First-principles data

A Ga atom (neighbours O at 1.88, 1.94, 2.11 and 2.12 Å; nearest metal Ga at 2.87 Å; 1.88 Å from the defect) with the most spin in its sphere at an O vacancy (charge +1; the missing O was bonded to 2 In and 1 Ga; nearest metals Ga at 1.9 Å, In at 2.7 Å, Ga at 3.0 Å, Ga at 3.2 Å and In at 3.2 Å) in amorphous indium-gallium oxide (1:2 In:Ga) was studied in DFT (r2SCAN) (remark: not checked against measurements; a learned potential made the glass; it may ionize in a larger cell; this method's Ga and In couplings were 30 to 70% too small in two measured radicals; the isotropic part lacks core polarization; this form is never the stable one in HSE06), where its ⁶⁹Ga isotropic hyperfine coupling constant equals 3832 MHz, its principal value of A(⁶⁹Ga) with the smallest magnitude equals 3762 MHz, its ⁶⁹Ga HFC tensor principal value of intermediate magnitude equals 3767 MHz and its ⁶⁹Ga hyperfine coupling Azz (largest-magnitude principal value) equals 3968 MHz. Within harmonic transition-state theory on r2SCAN+rVV10//rev-vdW-DF2, F atom transfer from adsorbed Al(CH3)2ClF to the Al-terminated Al3Ti(110) surface, leaving Al(CH3)2Cl* (remark: the same calculation in rev-vdW-DF2 missed its lab check on barriers; an adsorbate has partly split) is found to have a lg(k_rev/s⁻¹) at 300 °C, site-normalised, unit coverages of 8.2. Within r2SCAN on r2SCAN+rVV10 geometries, a C atom (bonded to 2 H, C and Ga) of intact adsorbed GaEt3 on bare TiN(100) (coverage 0.86 per nm²) (remark: the hole is probably overscreened in this small cell) is found to have a Bader atomic charge q(C) in the core-hole final state, hole charge counted of -1.15 e and an adsorbate Bader electron gain in the core-hole state (overstates charge transfer) of 0.42. Within LC-ωPBE-D3(BJ)/SMD//B3LYP-D4 with no outer waters and a literature proton hydration energy, the aqueous half-reaction [Ru(C2H8N2)(H2O)4]³⁺ + e⁻ ⇌ [Ru(C2H8N2)(H2O)4]²⁺ (ligand, in any protonation state: ethylenediamine) (remark: the same calculation in ωB97M-V/SMD missed its lab check; the method's mean absolute error on like measurements is 0.44 V) is found to have a standard reduction potential on the SHE scale of 0.44 V. interstitial F at the coincidence interface of RuAl(110) with Si-terminated 3C-SiC(111) (one solute per 1.64 nm² of interface, lattice-matched at 13:20 surface cells with a 16.1° twist, mismatch strain of 0.8% and -1.3% taken up by SiC) was studied in DFT (r2SCAN) (remark: not checked against measurements; an idealized interface, with no sites tried inside the SiC; the host has moments that may be an artifact; includes a transfer of charge that parted faces wouldn't have), where its E_seg^FS, interstitial solute from bulk RuAl to the SiC fracture surface (negative = bound) equals -6.51 eV. Within HSE06 on r2SCAN geometries, an In atom (bonded to 6 O; 3.75 Å from the defect) at interstitial H (charge -1; as H on metal; nearest metals Zn at 1.7 Å, Zn at 1.9 Å, In at 2.2 Å, Ga at 2.7 Å and Ga at 3.1 Å) in amorphous InGaZnO4 (cooled at 3 K/ps) (remark: such values missed their lab check, which had only other elements; a learned potential made the glass; usually not the lowest form at this charge; includes a lasting rearrangement of the glass) is found to have a C_Q(¹¹⁵In) of 167 MHz. An ordered monolayer of the alcohol C12H26O (R-OH → RO* + ½ H2, R = dodecyl) on unmodified molybdenum (110) was studied in optB88-vdW on rev-vdW-DF2 geometries (remark: not checked against measurements; a small difference, which magnifies errors), where its differential reaction energy per molecule from 3.58 to 4.09 molecules/nm² (negative = favorable) equals -2.8 eV and its differential reaction energy per molecule from 4.09 to 4.77 molecules/nm² (negative = favorable) equals -2.5 eV. The etch step (*Si)2(*SiCl)Si• + SF6(g) → (*Si)2(*SiCl)SiF + SF5(g) (the dangling bond taking F from SF6) on Si(100)-(2×1):Cl with one Cl per dimer atom (cell area 1.18 nm²) was studied in r2SCAN+rVV10, where its ΔZPE‡ (relative to the adsorbed state) equals -0.07 eV, its ZPE correction to ETS (referenced to the separated reactants) equals -0.07 eV, its ΔZPE for reactant adsorption equals 0 eV and its change in zero-point energy from isolated reactants to isolated products equals -0.08 eV.